Simulation summary

We ran r2SCAN meta-GGA on a double perovskite TaScBa2O6(110) slab and found that its surface energy is 1.5 J/m2.

When the (211) surface of Ti4Cd2N (space group Fd-3m) is calculated with r2SCAN+rVV10, the surface energy is 1.5 J/m2.

When an In8CuY2(113) slab (space group P4/mmm) is calculated with r2SCAN meta-GGA, the surface energy is 0.6 J/m2.

When an In3Pd2Sc3(10-11) slab (space group P-62m) is calculated with r2SCAN meta-GGA, the surface energy is 1.3 J/m2.

When an Al18Ni9Mn8Sb(010) slab (space group C2/m) is calculated with r2SCAN meta-GGA, the surface energy is 1.5 J/m2.

We ran r2SCAN meta-GGA on a Ta3HfC2(10-11) slab (space group P-3m1) and found that its surface energy is 2.8 J/m2.

We ran r2SCAN meta-GGA on the (511) surface of pyrite-type CdS2 (space group Pa-3) (remark: may be polar) and found that its surface energy is 0.5 J/m2.

When an AlAu3Pd4(114) slab (space group I4/mmm) is calculated with r2SCAN meta-GGA, the surface energy is 1.3 J/m2.

We ran r2SCAN+rVV10 on a Sc3LaSe6(20-1) slab (space group P2_1/m) and found that its surface energy is 0.7 J/m2.

We ran r2SCAN+rVV10 on the (10-11) surface of Ba2BiSbO6 (space group R-3) and found that its surface energy is 1.0 J/m2.

When a scandium pyrogermanate(011) slab (space group P2_1/m) is calculated with r2SCAN+rVV10, the surface energy is 1.2 J/m2.

We ran r2SCAN meta-GGA on a PtFe7Se16(3-1-21) slab (space group R-3) and found that its surface energy is 0.6 J/m2.

We ran r2SCAN meta-GGA on a FeRe2Ge(211) slab (space group I-4m2) and found that its surface energy is 1.8 J/m2.

When the (0001) surface of KNbTeO6 (space group P-31c) is calculated with r2SCAN meta-GGA, the surface energy is 0.3 J/m2.

We ran r2SCAN meta-GGA on an inverse spinel magnesium orthostannate(101) slab (space group Imma) and found that its surface energy is 1.6 J/m2.

We ran r2SCAN meta-GGA on the (123) surface of Y3Cu2Ga9 (space group Immm) and found that its surface energy is 1.1 J/m2.

We ran r2SCAN meta-GGA on an alpha-zinc diphosphide(001) slab (space group P4_32_12) and found that its surface energy is 0.6 J/m2.

When the (10-10) surface of CaAl2P2 (space group P63/mmc) is calculated with r2SCAN meta-GGA, the surface energy is 0.9 J/m2.

When an In2CuSe4(101) slab (space group I-4) is calculated with r2SCAN+rVV10, the surface energy is 0.5 J/m2.

When an Au3Pd(112) slab (space group I4/mmm) is calculated with r2SCAN meta-GGA, the surface energy is 1.1 J/m2.

When a MgCu2SiTe4(001) slab (space group I-42m) is calculated with DFT (PBEsol), the surface energy is 0.3 J/m2.

We ran r2SCAN+rVV10 on an Al4ScLa(01-12) slab (space group R-3m) and found that its surface energy is 1.4 J/m2.

We ran r2SCAN+rVV10 on a Nd5Te7(001) slab (space group C2/m) and found that its surface energy is 0.5 J/m2.

When an InNi6Si(111) slab (space group P4/mmm) (no spin) is calculated with DFT-LDA, the surface energy is 2.2 J/m2.